DFT results

GGA-PBEsol predicts that Mn diffusion along the Σ17 (410)[001] symmetric tilt grain boundary in fcc Cu (remark: the same calculation in r2SCAN missed its lab check) has an Em(Mn_Cu–V_Cu) along [001] of 0.91 eV and an Em(Mn_Cu–V_Cu) along [1-40] of 1.41 eV.